Computed values

Crystal  Space group  System  Method  Remark  Result
trigonal Nb4Ga2BC  P-31m  -  PET-OMAD-S (machine-learned potential)  -  volume 14.5 Å³ per atom
Pd2NiGa  P4/mmm  -  LDA  -  energy of formation -0.41 eV per atom
CrCo8  I4/mmm  +2.4% uniaxial strain along [100], other dimensions held  GGA-PBEsol  doubtful  density of states within about 0.2 eV of the Fermi level 1.257 states/eV per atom; spin polarisation near the Fermi level -60.10 %; largest spin moment on one atom 1.713 μB; energy relative to the unstrained cell 7.228 meV/atom; uniaxial stress, positive in tension 9.297 GPa
cubic Ga4P3N  Pm-3m  -  LDA  -  volume 14.8 Å³ per atom
HfZr  P-6m2  +3% biaxial strain in the (0001) plane  r²SCAN  -  volume 23.8 Å³ per atom
Al2Ga2P3As  P3m1  -  r²SCAN0  -  computed band gap 2.94 eV
tetragonal Pd2Co3Pt2Ni  I-4m2  -  BEEF-vdW  doubtful: the cells may differ in a second way, such as a distortion that only some of them made, so their differences needn't come from the stated change  density of states within about 0.2 eV of the Fermi level 1.212 states/eV per atom
triclinic SnAu2H8  P-1  -  r²SCAN+D3(BJ)  -  lattice constant a 4.588 Å; lattice constant b 4.973 Å; lattice constant c 6.105 Å; density 7.058 g/cm³; mean distance to the nearest neighbour 1.733 Å; shortest distance from Au to its first shell of neighbours 1.700 Å
tetragonal BaSrCa2Se8  P422  -  HSE06  -  computed band gap 1.50 eV
orthorhombic Ta3AgAu2Zn6  Cmmm  -  GGA-PBEsol  -  elastic Debye temperature 279.6 K
hexagonal Mo2AlN  P63/mmc  biaxially strained by +2% in the (11-20) plane  WC  -  density of states within about 0.2 eV of the Fermi level 0.650 states/eV per atom
cubic Sc3Sn  Pm-3m  -  GGA-PBEsol  -  volume 22.0 Å³ per atom